Simulation summary

According to PBEsol, K4InBr2Cl3 [C2/m] (remark: doubtful) has an average electron effective mass of 0.63 m_0.
According to r2SCAN, monoclinic PtIBrCl [C2] (remark: doubtful) has an orientationally averaged effective hole mass (harmonic average) of 5.375 m_0.
At the optB88-vdW level, the (110) surface of tetragonal ordered Hf1.5Zr0.5Pd [P4mm] (9.3 Å film) shows an electronic density of states near the Fermi level (within about 0.2 eV) of 0.884 states/eV per atom.
At the PBEsol level, zinc incorporated on the cobalt sublattice (Zn_Co) (next to 2 Co, 6 Ni and 4 Pt) in tetragonal Co3Pt2Ni3 [P-4m2] (1 in 12) shows a substitution energy E_sub of -0.50 eV.
According to PBEsol, the (10-10) surface of hexagonal Mg3PtGa3Ge2 [P-62m] (11.7 Å film) has a vacuum work function of 3.87 eV.
At the PBEsol level, triclinic ordered PbSn2ZnSe0.5S3.5 [P1] shows an average nearest-neighbor distance for selenium atoms of 2.545 angstrom.
According to r2SCAN+D3(BJ)-ATM, tellurium incorporated on the iodine sublattice (Te_I) in triclinic NaH4O2I [P-1] (1 in 6) has a total magnetic moment per cell of 1 μ_B and a largest on-site spin moment of 0.413 μ_B.
According to PBEsol, orthorhombic Ca6Mg5Al [Immm] (remark: without LO-TO splitting) has an ω_max(Γ) of 215 cm⁻¹.